First-principles data

Task: estimate the GAM result for orthorhombic Nb2Ru2CN (space group Imma, orthorhombic) (remark: doubtful).
Answer: mixing enthalpy with respect to P4/nmm NbRuN and P4/nmm NbRuC 4.366 meV atom⁻¹